| formula | symmetry | theory | formation energy per atom [eV atom⁻¹] |
|---|---|---|---|
| SrCaZr2N2S2F2 | Pmm2, orthorhombic | r2SCAN | -2.73 |